| compound | symmetry | system | method | remark | result |
|---|---|---|---|---|---|
| Mo8Ni | I4/mmm | on the lattice of V8Ni | r2SCAN+rVV10 | - | electronic DOS in a window of about ±0.2 eV centered on the Fermi energy 0.864 states/eV per atom |
| trigonal HfVMo2N4 | P3m1, #156 | +1% biaxial strain in the (0001) plane, other dimensions held | GGA-PBEsol | doubtful: the average over energy may be far from the value at the Fermi level itself, and can even change the other way | electronic DOS in a window of about ±0.2 eV centered on the Fermi energy 0.456 states/eV per atom |
| tetragonal Zr2PdAu3 | P4mm, #99 | - | mBEEF | - | electronic DOS in a window of about ±0.2 eV centered on the Fermi energy 0.330 states/eV per atom |
| tetragonal Ni3Pt4Cu | P4/mmm, #123 | at 10 GPa | MS0 | - | electronic DOS in a window of about ±0.2 eV centered on the Fermi energy 0.670 states/eV per atom; DOS spin polarization near E_F -43.25 %; largest on-site spin moment 1.079 Bohr magnetons |